r2SCAN-D4/SMD//B3LYP-D4 run on the aqueous cleavage of the Si-Sn bond of SiF3-SnH3 (a cluster model of SiGeSn) by F⁻, 3 further explicit waters, etchant at 1 mol/L, associative path (remark: this method missed its lab check) finished: Gibbs free energy of the first intermediate (adduct) relative to the separated reactants at 25 °C = -23.4 kJ mol⁻¹, G_rel(TS2) at 25 °C (Si–O bond making, isolated reactants = 0) = -9.4 kJ mol⁻¹, G_rel of intermediate 2 (adduct, 25 °C, reference: reactants at infinite separation) = -26.0 kJ mol⁻¹, Gibbs energy ΔG of the Si–Sn bond-breaking transition state TS3 at 25 °C referenced to infinitely separated reactants = -21.1 kJ mol⁻¹, Gibbs free energy of intermediate 3 (bond cleaved, new group on the central atom) relative to the separated reactants at 25 °C = -44.3 kJ mol⁻¹, G(TS4) − G(separated reactants) at 25 °C (TS4 involving 2 H transfers) = -35.6 kJ mol⁻¹
ωB97M-V//ωB97X-D3(BJ) run on process MoOS2(g) + e⁻ → MoS2(g) + O⁺(g) + 2e⁻ (remark: not checked against measurements) finished: 0 K thermochemical threshold energy = 19.44 eV
RPBE ΔSCF on r2SCAN+rVV10 geometries run on bare Mo(110), surface Mo atom (bonded to 10 Mo, and to Al of the adsorbate; 0.1 Å below the adsorbate-free surface's top heavy atom; one of 2 alike) beside the adsorbed product of the step AlMe3 → AlMe2* + Me*, coverage 0.89 per nm² (remark: its lab check passed, but had no case like this; the product may have lower forms) finished: Mo 3d5/2 XPS peak position on a Fermi-referenced binding-energy scale calibrated with one measured line = 227.50 eV, Mo 3d5/2 binding energy shift relative to the substrate peak = -0.40 eV
r2SCAN+rVV10 run on Bi_4 cluster on monolayer WSe2, lowest form found, unreacted with the surface (remark: this method missed its lab check) finished: per-atom dissociation energy of the supported cluster into isolated adatoms = 1.84 eV, single-atom removal energy, referenced to an isolated adatom on the surface = 3.15 eV, mean adsorption energy per atom relative to free atoms (positive = exothermic) = 2.13 eV, fragmentation energy into adsorbed clusters of 2 and 2 atoms = 3.24 eV